DFT results

Formula, Symmetry, Case, Functional, Remark, Result
Pt2Mo-type VNi2, Immm, -1.5% biaxial strain in the (100) plane, DFT-PBEsol, -, "mean Fermi velocity 3.357 10⁵ m/s; energy relative to the unstrained cell 6.704 meV/atom; mean in-plane stress, positive in tension -6.195 GPa"
monoclinic Pb₃SnTi₂O₉, "Pm, no. 6", -, DFT (LDA), doubtful: it includes the strain energy of another functional's geometry, energy of formation -2.30 eV/atom
trigonal Ti₂NbN₃, "P3̄m1, no. 164", under biaxial strain of -1% in the (0001) plane, DFT-PBE, -, volume 9.9 Å³/atom
tetragonal Cs₃ZnBr₅, "I4/mcm, no. 140", -, DFT-PBEsol, -, mean electron mass 0.37 m_e
monoclinic Ga₅AlN₆, "Cm, no. 8", under biaxial strain of +3% in the (100) plane, DFT-PBE, -, longest distance from Al to its first shell of neighbours 1.957 Å; strain normal to the (100) plane -1.643 %
Ga4As3Sb, Cm, +1% biaxial strain in the (001) plane, DFT-PBEsol, -, "energy relative to the unstrained cell 1.624 meV/atom; mean in-plane stress, positive in tension 1.129 GPa"
rhombohedral ordered YSc₀.₅Ga₀.₅N₂, "R3̄m, no. 166", lattice parameters set to Y₂ScInN₄ values, DFT-PBE, -, lowest optical phonon at the zone centre (negative if imaginary) -32.04 cm⁻¹
tetragonal HgInGaTe₄, "I4̄, no. 82", "ε_biax = +2.25% in the (001) plane, all other strains zero", DFT-r2SCAN, -, mean electron mass 0.11 m_e